Calculations on the (010) surface of Rb2TlP7 in Cc with r2SCAN+rVV10 yield a γ_surf of 0.25 J/m2.

With PBEsol, we obtain for the AlHf2TaO8 (001) surface in I-42m a γ_surf of 1.21 J/m2.

With r2SCAN+rVV10, we obtain for the Ag2NOF7 (110) surface in C2 a γ_surf of 0.20 J/m2.

With r2SCAN, we obtain for the YSbSe3 (101) surface in Pnma a γ_surf of 0.26 J/m2.

Calculations on the Ta2Re4B3 (211) surface in Ima2 with r2SCAN+rVV10 yield a γ_surf of 3.44 J/m2.

With r2SCAN, we obtain for the AgCu2Sc3Se6 (001) surface in P2/m a γ_surf of 0.25 J/m2.

Calculations on the BC2N (01-15) surface in R3m with r2SCAN (remark: may be polar) yield a γ_surf of 3.78 J/m2.

With r2SCAN+rVV10, we obtain for the Ag2MgGeTe4 (010) surface in Pc a γ_surf of 0.30 J/m2.

With r2SCAN, we obtain for the RbSnBi (001) surface in I-42d a γ_surf of 0.18 J/m2.

With r2SCAN, we obtain for the (100) surface of CoAsTe in P213 (no spin) a γ_surf of 0.84 J/m2.

Calculations on the (101) surface of WO3 in I-42d with r2SCAN+U yield a γ_surf of 0.67 J/m2.

With r2SCAN, we obtain for the BaGa2Si4 (133) surface in Fddd a γ_surf of 0.77 J/m2.

With r2SCAN, we obtain for the K2F (01-12) surface in P-3m1 a γ_surf of 0.14 J/m2.

With r2SCAN+rVV10, we obtain for the OsPS (100) surface in P21/c a γ_surf of 1.58 J/m2.

Calculations on the scandium arsenide (20-21) surface in P-6m2 with r2SCAN yield a γ_surf of 1.03 J/m2.

Calculations on the AlB2-type calcium disilicide (10-11) surface with r2SCAN yield a γ_surf of 0.47 J/m2.

With r2SCAN, we obtain for the Sc3ON (02-21) surface in R-3 a γ_surf of 1.39 J/m2.

With r2SCAN+rVV10, we obtain for the (210) surface of LiSrBi in Pnma a γ_surf of 0.69 J/m2.

With r2SCAN+rVV10, we obtain for the RbAsCl6 (110) surface in F-43m a γ_surf of 0.14 J/m2.

With r2SCAN, we obtain for the Tl2Ca2O5 (130) surface in Cmcm a γ_surf of 0.79 J/m2.

With r2SCAN, we obtain for the La3CdRh4O14 (20-1) surface in C2 a γ_surf of 1.15 J/m2.

With r2SCAN+rVV10, we obtain for the LiBiSe2 (102) surface in I41/amd a γ_surf of 0.43 J/m2.

With r2SCAN, we obtain for the zinc-blende GeSi (100) surface (remark: may be polar) a γ_surf of 1.33 J/m2.

Calculations on the (-111) surface plane of Zr4O7(O2) in P1 with r2SCAN yield a γ_surf of 0.91 J/m2.